Crystal & System & Theory & Remark & Infrared intensity (per cell, field normal to the surface) [km/mol] \\
\hline
SiO2(101) (α-cristobalite, 4.9 single silanols/nm²) & band of the bend of HfH bonded to two Cl and two O (mixed with the motion of the slab's own bonds; Si-O stretch of OH bonded to Hf and Si; one mode per cell) at the reacting site after the step O-HfCl3* + H2 → O-HfHCl2* + HCl (earlier: HfCl4 binds at O-H and loses Cl as HCl), supercell cross-section 1.6 nm² & rev-vdW-DF2 & not checked against measurements; the product may have lower forms; less sure, as it couples to atoms that were held & 96 \\